DFT results

| Compound | Symmetry | Case | Functional | Remark | Result |
|---|---|---|---|---|---|
| m-HfO2 (space group P21/c) with substitutional Y at 6.25% and Ce at 3.12% of cation sites plus charge-compensating vacancies at 1.56% of O sites | - | fully relaxed, single Hf29Y2CeO63 SQS | hybrid DFT (HSE06) | not checked against measurements | computed VBM–CBM gap (counting any defect levels) 3.7 eV |
| clean TiN(100) surface | - | surface Ti atom (bonded to 5 N, and to Cl of the adsorbate; level with the adsorbate-free surface's top heavy atom; one of 3 alike) beside intact adsorbed MoOCl4, adsorption density 0.86 nm⁻² | r²SCAN ΔSCF on r²SCAN+rVV10 geometries | its lab check passed, but had no case like this; partly dissociated, with a bond stretched by over 18%; may be in another magnetic state; its calibration, in a metal, may not carry over; may include a change of magnetic state | Ti 2p3/2 binding energy (referenced to the Fermi level, calibrated to one measured line) 453.98 eV |
| monoclinic HfO2 | P21/c | N on O's site next to Ta on Hf's site, charge -1, spin 1/2, on the O site with 4 Hf at a mean 2.20 Å, about C1 symmetry, nucleus: Ta with 6 O at 2.05 to 2.24 Å and 1 N at 2.12 Å, part of the defect and with the most spin | hybrid DFT (HSE06) | transition-metal guests' couplings missed their lab check; much of the isotropic part may be the PAW potential's error; the PAW potential made test molecules' isotropic parts too large; the orbital term is left out, and may be large; the isotropic part lacks core polarization; in a test radical the isotropic part was over 25% off the all-electron value | smallest-magnitude principal value of the ¹⁸¹Ta hyperfine coupling tensor -352 MHz; ¹⁸¹Ta principal hyperfine constant of second-largest magnitude -411 MHz; ¹⁸¹Ta hyperfine tensor principal value of largest magnitude -582 MHz |
| amorphous In2O3 | - | O atom (bonded to 4 In; 3.57 Å from the defect) at an O vacancy holding one H (charge +1; as H on metal; the missing O was bonded to 4 In; nearest metals In at 2.0 Å, In at 2.3 Å, In at 2.4 Å, In at 2.8 Å and In at 4.0 Å) | DFT (r2SCAN) | such values missed their lab check; a learned potential made the glass | ¹⁷O C_Q -2.68 MHz; asymmetry parameter of the nuclear quadrupole interaction 0.25 |